Calculated properties

- ScRhP (Pnma): r2SCAN+rVV10, from the optical spectrum intraband plasma frequency 2.93 eV
- BiBa6P3 (P21/m), (0 0 1) surface plane: r2SCAN+rVV10 (remark: may be polar) γ_surf 0.61 J m-2
- Y2FeC2 (Pnma): time-dependent r2SCAN TDDFT principal electron energy-loss peak position 17.4 eV
- Ho3O2Se (P-3m1), spin-orbit: if heavy: r²SCAN logarithmic average phonon frequency ω_log in r2SCAN, including any spin-orbit correction 15.1 meV, r2SCAN London penetration depth λL in the clean limit, including any SOC correction 65 nm, ξ_clean (r²SCAN, incl. spin-orbit coupling correction, if any) 62 nm, relative spread of the superconducting gap over the Fermi surface (r2SCAN, with any SOC correction) 45 %, electron–phonon coupling constant times mean square phonon energy (r2SCAN, including any spin–orbit correction) 408 meV²
- Co2SbTe2 (P63/mmc): r2SCAN+rVV10 cell volume per atom 20.2 Å^3/atom
- Sc4BSe3 (Cmmm), (0 1 0) surface plane: r²SCAN γ_surf 0.75 J m-2
- In2Te2S (R3m), temperature: 600, bands: hse06, carriers: holes, doping: 19: AMSET without the carriers' screening of phonons (r2SCAN's bands fitted to HSE06's, with spin-orbit coupling) AMSET-predicted Seebeck coefficient α at nh = 10¹⁹ cm⁻³ and T = 600 K 317 μV/K, (S²σ)_max for hole doping (AMSET, T = 600 K) 4.0 μW/(cm K²), p-type PF_max (AMSET, best axis, 600 K) 6.0 μW/(cm K²), p-type power factor anisotropy at 600 K (AMSET, best-axis peak over worst-axis value at the same doping) 89.7, peak p-type ZT at 600 K with an assumed lattice thermal conductivity 0.22
- niobium diarsenide (C2/m): r²SCAN formation energy per atom -0.61 eV/atom
- CaO3 (Aea2), (0 1 0) surface plane: r²SCAN γ_surf 0.68 J m-2
- Cu3Mo2O9 (Pnma), gap: HSE06, wavelength: 248, thickness: 500: r2SCAN+U with independent particles and HSE06's gap polarization-dependent absorption edge shift 0.08 eV, α(248 nm) 24.34 per μm, maximum theoretical power conversion efficiency (PCE) of a solar absorber layer 500 nm thick 0.9 %, high-frequency dielectric constant ε∞ in the independent-particle approximation 4.11, Abbe coefficient 21.1
- Ba3Ag2 (I4/mmm): r2SCAN+rVV10 cell volume per atom 38.6 Å^3/atom
- wurtzite-derived MoZn3N4: strained cells' levels (r2SCAN, without spin-orbit coupling) deformation potential constant for holes 1.0 eV